{"formula": "monoclinic HfO2", "sg": "P21/c", "case": "Nb on Hf's site next to a vacancy of O, on the O site with 4 Hf neighbours at a mean 2.20 Å, net spin 1 μB at charge -2 and 2 μB at charge -3, in a metastable form at charge -3", "xc": "HSE06", "remark": "one charge would lose its carrier to a band; such barriers missed their lab check, and real ones can be far lower", "classical capture barrier from the configuration-coordinate curves (electron capture at charge -2) [eV]": 0.20}